First-principles data

compound  symmetry  functional  result
triclinic magnesium pyroborate  -  GGA-PBEsol  calculated VBM–CBM gap 5.13 eV
cubic Ra2ScUO6  Fm-3m, no. 225  r²SCAN  magnetic moment per atom 0.00 Bohr magnetons per atom